DFT results

With DFT (r2SCAN), we obtain for SrAgSb (P-6m2) (same cell size and shape as BaAgSb) a mean nearest-neighbor separation of 3.079 Å and a mean distance d_avg of the 12 nearest atoms from the Sr site of 3.655 Å.